Simulation summary

| Formula | Space group | Method | Result |
|---|---|---|---|
| CrSO₄·3H₂O | Cc | r2SCAN+U | stiffness coefficient c11 53.3 GPa; stiffness coefficient c12 27.2 GPa; stiffness coefficient c13 31.2 GPa; stiffness coefficient c22 60.6 GPa; stiffness coefficient c23 28.6 GPa; stiffness coefficient c33 106 GPa |
| VPd₅Pt₄ | C2/m | DFT-r2SCAN | stiffness coefficient c11 346 GPa; stiffness coefficient c12 139 GPa; stiffness coefficient c13 176 GPa; stiffness coefficient c22 338 GPa; stiffness coefficient c23 177 GPa; stiffness coefficient c33 293 GPa |
| SrMgSn₂Se₄ | P2/m | r2SCAN+rVV10 | stiffness coefficient c11 92.3 GPa; stiffness coefficient c12 31.1 GPa; stiffness coefficient c13 41.5 GPa; stiffness coefficient c22 89.0 GPa; stiffness coefficient c23 41.0 GPa; stiffness coefficient c33 82.8 GPa |
| BaCr₂Se₄ | Pmmn | r2SCAN+rVV10 | stiffness coefficient c44 20.7 GPa; stiffness coefficient c55 32.7 GPa; stiffness coefficient c66 15.2 GPa |
| C₁₂H₁₀Co₂O₁₁S₂ | C2/c | r2SCAN+rVV10 | stiffness coefficient c11 204 GPa; stiffness coefficient c12 43.0 GPa; stiffness coefficient c13 36.6 GPa; stiffness coefficient c22 37.8 GPa; stiffness coefficient c23 20.9 GPa; stiffness coefficient c33 44.4 GPa |
| BaZnP₂O₇ | P1̄ | DFT-r2SCAN | stiffness coefficient c11 169 GPa; stiffness coefficient c12 37.2 GPa; stiffness coefficient c13 45.7 GPa; stiffness coefficient c22 70.4 GPa; stiffness coefficient c23 29.4 GPa; stiffness coefficient c33 142 GPa |
| GaVO₄ | I4̄ | DFT-r2SCAN | stiffness coefficient c16 -2.7 GPa |
| La₄FeRu₃As₄O₄ | P4̄2m | DFT-r2SCAN | stiffness coefficient c11 214 GPa; stiffness coefficient c12 58.5 GPa; stiffness coefficient c13 68.3 GPa; stiffness coefficient c33 117 GPa; stiffness coefficient c44 44.1 GPa; stiffness coefficient c66 62.2 GPa |